Calculated properties

At the hybrid DFT (HSE06) level, Cu$_4$Pd$_3$Zn in Im$\bar{3}$m, #229 (remark: doubtful: the cell and its end members may not have kept one structure) shows a ΔE$_{mix}$ vs. Pm$\bar{3}$m PdCu and Pm$\bar{3}$m ZnCu of -61.88 meV per atom.